Computed values

* orthorhombic BrEr3O4 (Cmcm, orthorhombic): DFT-PBE theoretical density 8.61 g/cc, E_compound − E_competing phases 61 meV atom⁻¹
* KLaSiS4 (P21/m): DFT-PBE theoretical density 2.96 g/cc, E_compound − E_competing phases -48 meV atom⁻¹, cohesive energy Ec 4.62 eV/atom [experimental value: KLaSiS4 (monoclinic): density 3.127 g/cm³ (single crystal, from X-ray cell)]